First-principles data

compound & system & functional & remark & result \\
\hline
silicon (100)-(2×1) with a single hydrogen on each dimer atom & etch step (*O)(*Si)(*SiH)SiH + HCl(g) → (*O)(*Si)SiHCl + *SiH2 (HCl breaking the Si-Si dimer bond; O inserted in one of its back bonds), 1.18 nm² surface cell & HSE06-D3(BJ)//r²SCAN+rVV10 & not checked against measurements & E_ads before reaction (negative = bound) -0.34 eV; energy change from the separated reactants to the product -1.25 eV \\
α-cristobalite SiO2(101) slab terminated by 4.9 single Si–OH groups per nm² of surface & etch step (*O)3Si(OH) + HCOOH(g) → (*O)2Si(OCHO)(OH) + *OH (HCOOH breaking the Si-O back bond), 1.63 nm² surface cell & HSE06-D3(BJ)//r²SCAN+rVV10 with a ωB97M-V cluster correction & not checked against measurements & adsorption energy E_ads before reaction (negative = exothermic) -0.80 eV; E_rxn (product minus isolated reactants) 0.65 eV \\